We ran vdW-DF-cx on a (1 1 0) slab of Au3Cu (space group Pmmm) (8.1 Å film) (remark: doubtful: it includes the strain energy of another functional's geometry) and found that its γ_surf is 1.65 J m⁻². When a (1 0 0) slab of perovskite-type cadmium metagermanate (10.6 Å film) is calculated with DFT (LDA) (remark: doubtful: it includes the strain energy of another functional's geometry), the γ_surf is 1.34 J m⁻².